Simulation summary

DFT-r2SCAN run on Sr₇SnN₆ (space group Pbcn, No. 60) finished: electron band mass = 0.28 m_0
r2SCAN+U+rVV10 run on PbHgMn₂Cl₈ (space group P2/m, No. 10) finished: electron band mass = 1.10 m_0
r2SCAN+U run on CoMnGaO₄ (space group P4₁22, No. 91) finished: electron band mass = 1.90 m_0
r2SCAN+rVV10 run on Na₄HfTe₄ (space group I-42m, No. 121) finished: electron band mass = 0.88 m_0
DFT-r2SCAN run on Pb₈Y₆OF₃₂ (space group R-3, No. 148) finished: electron band mass = 7.20 m_0
r2SCAN+rVV10 run on ordered AlSb₀.₅P₀.₅ (space group I-42d, No. 122) finished: electron band mass = 0.36 m_0
r2SCAN+rVV10 run on C₁₂H₁₅NO₅S (space group P2₁, No. 4) finished: electron band mass = 6.90 m_0
DFT-r2SCAN run on Gd5Ru2O12 (space group C2/m) finished: electron band mass = 8.30 m_0
DFT-r2SCAN run on Ba₂ScAsO₆ (space group Fm-3m, No. 225) finished: electron band mass = 0.58 m_0
r2SCAN+rVV10 run on RbAgPuCl₅ (space group C2/c, No. 15) finished: electron band mass = 22.00 m_0
r2SCAN+U run on LiNiAsO₄ (space group Pnma, No. 62) finished: electron band mass = 0.48 m_0
r2SCAN+rVV10 run on Tl2PbPuS4 (space group P2/m) finished: electron band mass = 16.00 m_0
r2SCAN+rVV10 run on Ca2EuBi2 (space group P-3m1) finished: electron band mass = 0.61 m_0
r2SCAN+rVV10 run on SrPb₅S₆ (space group C2/m, No. 12) finished: electron band mass = 0.26 m_0
r2SCAN+rVV10 run on C13H8BrClFNO (space group P-1) finished: electron band mass = 6.60 m_0
r2SCAN+rVV10 run on C₁₈H₂₀N₄O₄ (space group P1, No. 1) finished: electron band mass = 9.40 m_0
DFT-r2SCAN run on ordered Li₂Se₀.₅S₀.₅ (space group I4₁/amd, No. 141) finished: electron band mass = 0.39 m_0
r2SCAN+U run on BaZnMn₂F₈ (space group P2/m, No. 10) finished: electron band mass = 0.53 m_0
DFT-r2SCAN run on MgNb₂Co₃Bi₃ (space group Cc, No. 9) finished: electron band mass = 1.50 m_0
r2SCAN+U run on LiCrP₂O₇ (lithium chromium pyrophosphate) (space group P2₁, No. 4) finished: electron band mass = 2.40 m_0
DFT-r2SCAN run on Ba2BeN2 (space group I4/mmm) finished: electron band mass = 0.90 m_0
r2SCAN+rVV10 run on Ba₆N₂Te₃ (space group R-3c, No. 167) finished: electron band mass = 0.96 m_0
DFT-r2SCAN run on cubic potassium calcium fluoride finished: electron band mass = 0.57 m_0
DFT-r2SCAN run on Bi₂₄O₃₃(AsO₄)₂ (space group P222, No. 16) finished: electron band mass = 0.82 m_0